Calculations on the loss of one N atom from adsorbed CH3C(CH2)(CH3)N to the W(110) surface, leaving CH3C(CH2)CH3* and N* with rev-vdW-DF2 (remark: not checked against measurements) yield a reaction energy for separately adsorbed reactants and products of -0.45 eV. Calculations on the reaction PC4H11O3* + PC4H10O3* → P2C8H19O5* + H2O* at a full inhibitor layer of butylphosphonic acid (bound by BuPO3H2 → PC4H10O3* + ½ H2; 5.7 per nm²) on bare Ru(0001) (1.57 nm² cell) with rev-vdW-DF2//r2SCAN+rVV10 (remark: r2SCAN+rVV10 missed its lab check on layers' densities and losses; other bonds change too; the products may lie far above their lowest places) yield a reaction energy with products adsorbed of 1.01 eV. With DFT (r2SCAN), we obtain for the tin–fluorine complex (Sn_Si–F_i) in diamond cubic Si (Fd-3m) (charge -1, C3v symmetry, atom: the defect's F, with 1 Si as neighbours) a highest single-atom vibrational wavenumber with all other atoms frozen of 333 1/cm, an Einstein-oscillator wavenumber ν̃_E for one atom vibrating along its second-stiffest axis in an otherwise rigid lattice of 249 1/cm, a lowest vibrational wavenumber from the single-atom partial Hessian (all other atoms frozen) of 247 1/cm and an Einstein frequency along the stiffest axis (all other atoms fixed, 64-site supercell, single k-point) of 345 1/cm. With r2SCAN on HSE06 geometries, we obtain for a boron vacancy defect in cubic BN (charge 0, spin 3/2, about Td symmetry, nucleus: N with 3 B at 1.52 Å, with the most spin, mean of 4 alike) (remark: in a test radical the isotropic part was over 25% off the all-electron value) a ¹⁴N isotropic hyperfine coupling constant of 21.9 MHz and a ¹⁴N dipolar HFCC A_dip (A∥ = A_iso + 2A_dip) of 10.6 MHz. Calculations on the band of the antisymmetric N-H stretch of weakly hydrogen-bonded NH2 bonded to Si (7 modes per cell) at the reacting site before the step N-H* + MoCl5 → N-MoCl4* + HCl on β-Si3N4(0001) with 6.0 NH2/nm² and 6.0 NH/nm² (computational cell 1.5 nm² in area) with r2SCAN+rVV10 (remark: not checked against measurements) yield an IR intensity per cell from the dynamic dipole normal to the surface of 26 km/mol. With r2SCAN with semicore states, we obtain for a Zn atom (bonded to 3 O at 1.89 to 1.98 Å) in amorphous multicomponent oxide with In, Ga and Zn cations in a mole ratio of 4:2:3 (pristine structure from quench run 3) (remark: such values missed their lab check; a learned potential made the glass) a C_Q(⁶⁷Zn) of 50.7 MHz. With r2SCAN+rVV10+SOC, we obtain for a single O atom adsorbed on free-standing puckered SnS monolayer (remark: one charge is never the lowest in HSE06 (negative U); an unsure charge correction; such values missed their lab check) a (1+/2+) double donor level above the valence band of -0.27 eV, a (1+/2+) double donor level below the conduction band of 2.05 eV, a position of the +2/+1 defect transition level relative to E_vac of -5.23 eV, a (2−/1−) double acceptor level above the valence band of 1.08 eV, a (2−/1−) double acceptor level below the conduction band of 0.71 eV and a position of the -1/-2 defect transition level relative to E_vac of -3.89 eV. With scalar-relativistic r2SCAN, we obtain for a pair of neutral Sr and Cd atoms in vacuum (lowest-lying state found, rV(r)/(Z_1Z_2) in atomic units) (remark: not checked against measurements) a screening function at an interatomic distance of 2.2 Å of 0.000302, a screening function at an interatomic distance of 2.4 Å of 0.000190, a screening function at an interatomic distance of 2.6 Å of 0.000124, a screening function at an interatomic distance of 2.8 Å of 7.21e-05, a screening function at an interatomic distance of 3 Å of 3.23e-05 and a screening function at an interatomic distance of 3.25 Å of 2.62e-06. Calculations on gaseous SiCl4 (partial pressure 10 Pa in 100 Pa of N2) with unimolecular rate theory on ωB97M-V//PBE0-D3(BJ) (remark: this method missed its lab check on main-group rates) yield a log₁₀ k_uni,tot (s⁻¹), upper bound for one-step decomposition at T = 100 °C of -47.1, a log₁₀ k_uni,tot (s⁻¹), upper bound for one-step decomposition at T = 200 °C of -33.7, a log₁₀ k_uni,tot (s⁻¹), upper bound for one-step decomposition at T = 300 °C of -25.2 and a log₁₀ k_uni,tot (s⁻¹), upper bound for one-step decomposition at T = 400 °C of -19.3. With HSE06-D3(BJ)//r2SCAN+rVV10, we obtain for the reaction O-H* + Ru(EtCp)(NC4H4) → O-Ru(EtCp)* + pyrrole (Ru(EtCp)(NC4H4) = (ethylcyclopentadienyl)(pyrrolyl)ruthenium) at a full inhibitor layer of acetic acid (bound by AcOH + OH* → C2H3O2* + H2O; 0.7 per nm²) on methyl-terminated amorphous SiO2 with residual OH (2.8 Si-CH3 and 1.4 OH per nm²), a model of SiOCH (1.45 nm² of surface per supercell) (remark: not checked against measurements; one patch of a glass that a learned potential made; the slab may have a lower form) a reaction energy with the products still adsorbed, referenced to the separated reactants of 0.53 eV and a reaction energy from the separated reactants to the separated products of 1.38 eV. With vdW-DF2, we obtain for SOCl2 on unpassivated, bare Co(0001) (coverage 1.19 per nm², reacted: split into S (on Co), O (on Co) and 2 × Cl (on Co), 1 S-O and 2 S-Cl bonds opened) a closest bonding distance of adsorbate S to surface Co of 2.23 Å. With rev-vdW-DF2//r2SCAN+rVV10, we obtain for the reaction MoCl5 → MoCl4* + Cl* at a full inhibitor layer of butanethiol (bound by BuSH → C4H9S* + ½ H2; 5.6 per nm²) on bare TiN(100) surface (1.78 nm² of surface per supercell) (remark: not checked against measurements; its electronic state is in doubt; other bonds change too; the inhibitors move aside, over an unknown barrier; the reference layer relaxed to a lower form) a reaction energy with the products still adsorbed, referenced to the separated reactants of 0.19 eV.